Computed values

Calculations on Bi2SeS2 (space group R-3m) with r2SCAN+D4 yield a ΔHf of -0.41 eV/atom.
Calculations on Al4Ga2O9 (space group P-3c1) with r2SCANh yield a high-frequency dielectric constant of 3.26, a frequency of the softest optical mode at the Brillouin-zone center of 120 cm^-1 and a highest optical phonon frequency for q → 0 including the nonanalytic term of 858 cm^-1.
With DFT (r2SCAN), we obtain for CdMgSe2 (space group P-4m2) a lattice contribution to the thermal conductivity along a at 300 K (Boltzmann transport, r2SCAN functional) of 8.09 W/(m K), a κL along b at 300 K (r2SCAN, phonon BTE) of 8.09 W/(m K), a r2SCAN BTE lattice thermal conductivity along c at 300 K of 6.66 W/(m K), a thermal-conductivity-weighted median phonon mean free path at 300 K from r2SCAN BTE calculations of 87.9 nm, a κL (avg., isotopically pure, 300 K, r2SCAN-BTE) of 7.88 W/(m K) and a 4-phonon to total scattering rate ratio for heat-carrying modes (phonon BTE, r2SCAN, 300 K) of 19.8 %.
Calculations on Pt8YP2 (space group C2/m) with DFT (PBEsol) yield a resistivity ρ at 300 K of 31.1 micro-ohm cm.
Calculations on the (11-2) facet of PbSrO2 (space group C2/c) with DFT (r2SCAN) yield a specific surface energy of 0.45 J/m2.
With DFT (PBEsol), we obtain for BaLaO (space group P4/nmm) a net magnetization of 0.00 Bohr magnetons per atom.
Calculations on YSc3S6 (space group P21/m) with r2SCAN+rVV10 yield a V/N of 20.1 Å^3/atom.
With a model fitted to full electron-phonon transport (PBEsol, on bands fitted to HSE06's, with spin-orbit coupling), we obtain for magnesium indium telluride (space group I-4) a p-type PF_max (averaged over directions, model fitted to full electron-phonon matrix elements) of 12 μW/(cm K²).
Calculations on Zr2PbO6 (space group P-31m) with hybrid DFT (HSE06) yield a theoretical minimum direct band gap of 3.14 eV.
Calculations on chalcopyrite copper thiogallate with r2SCAN, of the electrons alone, at long wavelengths yield a refractive index anisotropy (Δn) of 0.011 and a RI of 2.722. Experiment gives it a size of the birefringence of 0.0057 (ne < no) and a refractive index of 2.67 (chalcopyrite).
Calculations on Mo3KS3 (space group P63/m) (wavelength: 633, thickness: 10) with r2SCAN+rVV10 yield a CIE a* of 0.00, a b* component in CIE L*a*b* color space of -9, a CIELAB chroma C*ab of 9, a solar absorptance of a flat surface of 64 %, a luminous transmittance in daylight (10 nm film) of 45 % and a hyperbolic bandwidth of 0.50 eV.
With DFT (r2SCAN), we obtain for Sc6Pd5 (space group Immm) a net magnetization of 0.00 Bohr magnetons per atom.
Calculations on Ta4Sr3O12 (space group Im-3m) with DFT (r2SCAN) yield a V/N of 13.4 Å^3/atom.
With DFT (r2SCAN), we obtain for InCuLa2Se5 (space group Pnma) a LTC in the direction of easiest heat flow at 300 K from the phonon Boltzmann equation at the r2SCAN level of 1.37 W/(m K).
Calculations on Pt4Si (space group P4/nmm) with DFT (r2SCAN) yield a median-to-maximum ratio of the plasma frequencies along the three principal axes of 1, a solar absorptance of a flat surface of 35 %, a luminous transmittance in daylight (10 nm film) of 26 %, a plasmonic figure of merit −ε′/ε″ at 633 nm of 0.46, a 633 nm reflectivity of 62 % and a reflectivity difference ΔR between polarisations at λ = 633 nm of 10 points.
With AMSET without the carriers' screening of phonons (r2SCAN's bands fitted to HSE06's, with spin-orbit coupling), we obtain for Mg3BN3 (space group P63/mmc) a μh (AMSET, 900 K) of 1 cm²/(V s), an AMSET-calculated p-type power factor maximized over carrier concentration at 900 K of 4.3 μW/(cm K²), a Seebeck coefficient calculated with AMSET at 900 K and a hole concentration of 10¹⁹ cm⁻³ of 613 uV/K, a ZT_max (p-type, T = 900 K, κph assumed) of 0.34, a μh (AMSET, 900 K, second-best axis) of 1 cm²/(V s) and a polar optical phonon scattering rate of holes in the pure crystal at 900 K of 886.7 per ps.